Q: What does r2SCAN+SOC give for YIrSi3 (#107)?
A: The D(E) averaged from about 0.2 eV below to about 0.2 eV above EF is 0.252 states/eV per atom.

Task: estimate the HSEsol result for SrLaAuGe (#216).
Answer: D(E) averaged from about 0.4 eV below to about 0.4 eV above EF 0.232 states/eV per atom

Task: estimate the HSE06 result for a neutral F vacancy (site 5 of 6) in a sheet of MnAs2F12 (45-atom cell) (remark: doubtful).
Answer: electron affinity 7.85 eV

Q: What does rev-vdW-DF2 give for a two-dimensional (2D) nanosheet of TiGeTe6 (#12) (1-layer slab) (remark: doubtful: it includes the strain energy of another functional's geometry)?
A: The ΔHf is -0.19 eV atom⁻¹.

Q: What does LDA give for Pt2Ni3Cu2Al7 (#38)?
A: The D(E) averaged from about 0.4 eV below to about 0.4 eV above EF is 0.268 states/eV per atom.

Task: estimate the r2SCAN result for a neutral Al-on-Ga antisite in BaZnGa2Al (I-4m2) (25-atom cell).
Answer: D(E) averaged from about 0.4 eV below to about 0.4 eV above EF 0.319 states/eV per atom

Task: estimate the PBEsol result for the (010) surface of Pd5Te (#12) (4.0 Å thick film).
Answer: surface energy γ 1.65 J/m2

Q: What does BEEF-vdW give for the (010) surface of CaLaIrCu (#38) (10.1 Å thick film) (remark: doubtful: it includes the strain energy of another functional's geometry)?
A: The surface energy γ is 1.12 J/m2.